First-principles data

With r2SCAN meta-GGA, we obtain for an In atom (with a share of the trapped electrons; neighbours O at 2.14 and 2.33 Å; nearest metal Zn at 3.24 Å; 2.86 Å from the defect) at interstitial H (charge -1; as a hydroxyl; nearest metals Ga at 2.3 Å, In at 2.8 Å, In at 2.9 Å, In at 3.2 Å and In at 3.3 Å) in amorphous InGaZnO4 (a-InGaZnO4) (remark: a learned potential made the glass; it may ionize in a larger cell; metals trap two of the electrons, and in HSE06 such forms are almost never as stable as charge +1) an increase in s-electron count within the atomic sphere relative to the same atom without the defect of 0.37.